SmBN2 (R-3c): calculated and measured properties

Density
- calculated, r2SCAN meta-GGA: 6.64 g/cm³
- measured: 6.65 g/cm³ (rhombohedral, X-ray density, XRD)